Within DFT-r2SCAN, the neutral V_Ir defect in tetragonal MgIrCu₂ (P4/mmm, No. 123) (32-site supercell) is found to have an average outward relaxation of the first-neighbor shell around the defect of -0.012 Å and a greatest distance moved by any host atom of 0.078 Å. Within DFT-r2SCAN, the neutral V_Sn defect in hexagonal Y₁₀Sn₃As₃ (P-62m, No. 189) (32-site supercell) is found to have an average outward relaxation of the first-neighbor shell around the defect of -0.033 Å and a greatest distance moved by any host atom of 0.102 Å. Within DFT-r2SCAN, a neutral Ni vacancy (site 4 of 5) in PtNi5GeSi5 (Pm) (24-atom cell) is found to have an average outward relaxation of the first-neighbor shell around the defect of -0.018 Å and a greatest distance moved by any host atom of 0.113 Å. Within DFT-r2SCAN, the neutral V_Ca defect in tetragonal CaMg₂Cu₄ (I4/mmm, No. 139) (28-site supercell) is found to have an average outward relaxation of the first-neighbor shell around the defect of -0.095 Å and a greatest distance moved by any host atom of 0.294 Å. The neutral Te_Sc defect (site 2 of 2) in orthorhombic Sc₃Te₄ (Cmmm, No. 65) (28-site supercell) was studied in DFT-r2SCAN, where its average outward relaxation of the first-neighbor shell around the defect equals 0.171 Å and its greatest distance moved by any host atom equals 1.347 Å. The neutral V_Te defect (site 7 of 7) in rhombohedral Cd₈SeTe₇ (R3m, No. 160) (48-site supercell) was studied in DFT-HSE06, where its average outward relaxation of the first-neighbor shell around the defect equals -0.393 Å and its greatest distance moved by any host atom equals 0.804 Å. A neutral Sc vacancy (13-fold site) in Sc4NiIn3 (P4/mmm) (32-atom cell) was studied in DFT-r2SCAN, where its average outward relaxation of the first-neighbor shell around the defect equals 0.011 Å and its greatest distance moved by any host atom equals 0.822 Å. The neutral W_Al defect in hexagonal Nb₂WAlC₂ (P6₃mc, No. 186) (48-site supercell) was studied in DFT-r2SCAN, where its average outward relaxation of the first-neighbor shell around the defect equals -0.003 Å and its greatest distance moved by any host atom equals 0.040 Å. Within DFT-r2SCAN, the neutral V_As defect (site 3 of 4) in monoclinic In₂PAs (Cm, No. 8) (32-site supercell) is found to have an average outward relaxation of the first-neighbor shell around the defect of -0.226 Å and a greatest distance moved by any host atom of 0.689 Å. A neutral Hf vacancy in ScHfTaO6 (P42nm) (36-atom cell) was studied in DFT-r2SCAN, where its average outward relaxation of the first-neighbor shell around the defect equals 0.210 Å and its greatest distance moved by any host atom equals 0.718 Å. The neutral V_C defect (next to 1 Ta, 2 W and 3 Zr) in monoclinic Zr₂TaWC₄ (P2/m, No. 10) (32-site supercell) was studied in DFT-r2SCAN, where its average outward relaxation of the first-neighbor shell around the defect equals 0.116 Å and its greatest distance moved by any host atom equals 0.163 Å. The neutral Ga_Si defect in trigonal CdGa₂SiO₆ (P-3m1, No. 164) (40-site supercell) was studied in DFT-r2SCAN, where its average outward relaxation of the first-neighbor shell around the defect equals 0.134 Å and its greatest distance moved by any host atom equals 0.154 Å. A neutral O vacancy (4-fold site) in LiRuBi2O6 (P21/c) (40-atom cell) was studied in DFT-r2SCAN (remark: not the ground state), where its average outward relaxation of the first-neighbor shell around the defect equals 0.083 Å and its greatest distance moved by any host atom equals 0.317 Å. Within DFT-PBEsol, the neutral V_Cs defect in triclinic Cs₂SnZn₂Te₄ (P-1, No. 2) (27-site supercell) is found to have an average outward relaxation of the first-neighbor shell around the defect of -0.024 Å and a greatest distance moved by any host atom of 0.140 Å. Within DFT-r2SCAN, the neutral V_Te defect (site 2 of 2) in tetragonal LaCu₂BiO₂Te₂ (P4mm, No. 99) (32-site supercell) is found to have an average outward relaxation of the first-neighbor shell around the defect of -0.419 Å and a greatest distance moved by any host atom of 0.419 Å. Within DFT-r2SCAN, the neutral Co_Ir defect in tetragonal W₂IrCo (P4/mmm, No. 123) (32-site supercell) is found to have an average outward relaxation of the first-neighbor shell around the defect of -0.033 Å and a greatest distance moved by any host atom of 0.042 Å. Within DFT-r2SCAN, a neutral Y vacancy (next to 1 Bi, 2 P and 3 Te) in Y6BiP2Te3 (P-1) (36-atom cell) is found to have an average outward relaxation of the first-neighbor shell around the defect of 0.018 Å and a greatest distance moved by any host atom of 0.154 Å. A neutral As vacancy (site 4 of 4) in RbCdGeAs2 (P-1) (40-atom cell) was studied in DFT-r2SCAN, where its average outward relaxation of the first-neighbor shell around the defect equals -0.076 Å and its greatest distance moved by any host atom equals 0.214 Å. A neutral K vacancy in KLa2TaO6 (C2/m) (40-atom cell) was studied in DFT-r2SCAN, where its average outward relaxation of the first-neighbor shell around the defect equals 0.014 Å and its greatest distance moved by any host atom equals 0.416 Å. A neutral Sn vacancy (next to 6 Cu and 2 Ni) in AgCuNiSn (R-3m) (32-atom cell) was studied in DFT-r2SCAN, where its average outward relaxation of the first-neighbor shell around the defect equals -0.394 Å and its greatest distance moved by any host atom equals 2.652 Å. The neutral V_As defect (site 6 of 6) in triclinic InGa₃Al₂As₆ (P1, No. 1) (24-site supercell) was studied in DFT-r2SCAN, where its average outward relaxation of the first-neighbor shell around the defect equals -0.150 Å and its greatest distance moved by any host atom equals 0.532 Å. The neutral V_Pd defect in hexagonal Mg₂Zr₃Pd₃ (P6₃/mcm, No. 193) (32-site supercell) was studied in DFT-r2SCAN, where its average outward relaxation of the first-neighbor shell around the defect equals 0.009 Å and its greatest distance moved by any host atom equals 0.122 Å. Within DFT-r2SCAN, the neutral Ag_Mg defect (next to 7 Ag, 6 Mg and 1 Sn) in rhombohedral Mg₄Ag₃Sn (R-3m, No. 166) (32-site supercell) is found to have an average outward relaxation of the first-neighbor shell around the defect of 0.003 Å and a greatest distance moved by any host atom of 0.263 Å. The neutral V_Sc defect in B1 scandium nitride (32-site supercell) was studied in DFT-r2SCAN, where its average outward relaxation of the first-neighbor shell around the defect equals 0.128 Å and its greatest distance moved by any host atom equals 0.128 Å. A neutral Se vacancy (site 3 of 4) in In2GaSe2S (P3m1) (36-atom cell) was studied in rVV10, where its average outward relaxation of the first-neighbor shell around the defect equals 0.070 Å and its greatest distance moved by any host atom equals 0.981 Å. The neutral V_Nb defect in trigonal Hf₃Ta₂NbN₆ (P3m1, No. 156) (48-site supercell) was studied in DFT-r2SCAN, where its average outward relaxation of the first-neighbor shell around the defect equals 0.062 Å and its greatest distance moved by any host atom equals 0.106 Å. Within DFT-r2SCAN, a neutral Se vacancy (site 2 of 3) in La3PSe2 (C2/m) (36-atom cell) is found to have an average outward relaxation of the first-neighbor shell around the defect of 0.015 Å and a greatest distance moved by any host atom of 0.020 Å. The neutral Cd_Te defect (site 3 of 3) in trigonal CdHgSTe (P3m1, No. 156) (36-site supercell) was studied in DFT-r2SCAN, where its average outward relaxation of the first-neighbor shell around the defect equals 0.092 Å and its greatest distance moved by any host atom equals 0.467 Å. Within DFT-PBEsol, a neutral Li-on-P antisite (5-fold site) in LiAuP2 (Cc) (32-atom cell) is found to have an average outward relaxation of the first-neighbor shell around the defect of -0.131 Å and a greatest distance moved by any host atom of 0.757 Å. Within DFT-r2SCAN, the neutral V_Pd defect in orthorhombic Ca₂PtPdSn₄ (Amm2, No. 38) (32-site supercell) is found to have an average outward relaxation of the first-neighbor shell around the defect of -0.058 Å and a greatest distance moved by any host atom of 0.137 Å. Within DFT-r2SCAN, a neutral V vacancy in V6PdAl (Pm-3) (32-atom cell) is found to have an average outward relaxation of the first-neighbor shell around the defect of -0.001 Å and a greatest distance moved by any host atom of 0.107 Å. The neutral Cr_W defect in trigonal CrTiWN₃ (P3m1, No. 156) (24-site supercell) was studied in DFT-r2SCAN (remark: doubtful), where its average outward relaxation of the first-neighbor shell around the defect equals -0.030 Å and its greatest distance moved by any host atom equals 0.109 Å.